Simulation summary

Crystal, Space group, Method, Result, lab value
Zr₈O₂N₃, R-3m, hybrid DFT (HSE06), density 7.00 g/cm³; energy above competing phases 119 meV/atom, -
Ca₇Ge₃N₂, I4/mmm, DFT (r2SCAN), density 3.11 g/cm³; energy above competing phases 110 meV/atom; cohesive energy 3.74 eV/atom; states at Fermi level 0.40 per eV per atom, -
TaFe₄Ir, P3m1, DFT (r2SCAN), density 12.39 g/cm³; energy above competing phases 53 meV/atom; cohesive energy 5.79 eV/atom; states at Fermi level 0.49 per eV per atom, -
Mg₃ZnSe₄, P-43m, DFT (r2SCAN), density 3.71 g/cm³; energy above competing phases 16 meV/atom; cohesive energy 3.39 eV/atom, -
lanthanum stannate, Fd-3m, DFT (r2SCAN), density 6.74 g/cm³; energy above competing phases -120 meV/atom; cohesive energy 5.90 eV/atom, -
LaPt5Ge3, Cmc21, DFT (PBEsol), density 13.58 g/cm³; states at Fermi level 0.31 per eV per atom, -
BaPdSi, P2₁3, DFT (r2SCAN), density 6.00 g/cm³; energy above competing phases -108 meV/atom; cohesive energy 4.41 eV/atom; states at Fermi level 0.22 per eV per atom, -
Lu₇Ni₂Te₂, Imm2, DFT (r2SCAN), density 9.91 g/cm³; energy above competing phases -8 meV/atom; cohesive energy 4.72 eV/atom; states at Fermi level 0.69 per eV per atom, -
Li₄Cu₃Mn₃Sb₂O₁₆, Cm, DFT (r2SCAN), density 5.17 g/cm³; energy above competing phases 49 meV/atom; cohesive energy 4.49 eV/atom, -
NbZn, Fd-3m, DFT (r2SCAN), density 8.33 g/cm³; energy above competing phases 122 meV/atom; cohesive energy 4.02 eV/atom; states at Fermi level 0.40 per eV per atom, -
CsNdZnTe3, Cmcm, r²SCAN+rVV10, density 5.42 g/cm³; energy above competing phases -7 meV/atom, "density = 5.45 g/cm³ (orthorhombic, 153 K, calculated from X-ray cell)"
In₃₁RhTe₁₆S₃₂, P1, r²SCAN+rVV10, density 4.53 g/cm³; energy above competing phases 72 meV/atom; cohesive energy 3.42 eV/atom, -
rubidium carbonate, P2₁/c, DFT (r2SCAN), density 3.55 g/cm³; energy above competing phases -287 meV/atom; cohesive energy 4.81 eV/atom, density = 3.47 g/cm³
Sr₂GaBr, Cmcm, r²SCAN+rVV10, density 4.27 g/cm³; energy above competing phases 76 meV/atom; cohesive energy 3.20 eV/atom; states at Fermi level 0.46 per eV per atom, -
VMnB₃, Cmcm, DFT (r2SCAN), density 5.73 g/cm³; energy above competing phases -2 meV/atom; cohesive energy 5.97 eV/atom; states at Fermi level 0.33 per eV per atom, -
Sr₁₆Mn₇ZrMo₈O₄₈, P-1, r²SCAN+U, density 5.48 g/cm³; energy above competing phases 4 meV/atom, -
LaNiSb₂, P4/nmm, r²SCAN+rVV10, density 7.54 g/cm³; energy above competing phases 36 meV/atom; cohesive energy 4.54 eV/atom; states at Fermi level 0.65 per eV per atom, -
alpha-formamidinium tin iodide, Amm2, r²SCAN+rVV10, density 3.66 g/cm³; energy above competing phases 64 meV/atom; cohesive energy 3.43 eV/atom, -
AsSeS, C2/m, DFT (r2SCAN), density 4.34 g/cm³; energy above competing phases 120 meV/atom; cohesive energy 2.79 eV/atom, -
Ce₂Ni₂Zn, Immm, DFT (r2SCAN), density 8.24 g/cm³; energy above competing phases 72 meV/atom; cohesive energy 4.06 eV/atom; states at Fermi level 1.27 per eV per atom, -
Bi₂MoO₄(TeO₃)₂, C2/c, r²SCAN+rVV10, density 7.21 g/cm³; energy above competing phases -7 meV/atom; cohesive energy 4.52 eV/atom, -
YZr₃N₄, R-3m, DFT (r2SCAN), density 6.90 g/cm³; energy above competing phases 13 meV/atom; cohesive energy 6.99 eV/atom; states at Fermi level 0.29 per eV per atom, -
Ti₅VC₃, C2/m, DFT (r2SCAN), density 4.71 g/cm³; energy above competing phases 69 meV/atom; cohesive energy 6.34 eV/atom; states at Fermi level 0.51 per eV per atom, -
Nb₂O₂F₃, C2/c, DFT (r2SCAN), density 5.05 g/cm³; energy above competing phases -15 meV/atom; cohesive energy 6.06 eV/atom, -